Simulation summary

Compound	Symmetry	Case	Method	Result
Ti₂CoAl₂	R3m	-	DFT (r2SCAN)	net spin moment 0.13 μB per atom
ZnN₆	C2	ε_biax = -3% in the (001) plane	DFT (PBEsol)	calculated min. direct gap 3.139 eV